| compound | space group | method | remark | formation energy [eV per atom] |
|---|---|---|---|---|
| Cs2SnBr4I2 | I4/mmm, #139 | DFT-HSE06 | - | -1.31 |
| Ni2As | Fm-3m, #225 | DFT-HSE06 | doubtful: it includes the strain energy of another functional's geometry | -0.21 |
| ScAuSn | P-62m, #189 | r²SCAN+D3(BJ)+SOC | doubtful: it includes the strain energy of another functional's geometry | -0.71 |
| Ca2Pd3 | Cmce, #64 | DFT-r2SCAN | - | -0.69 |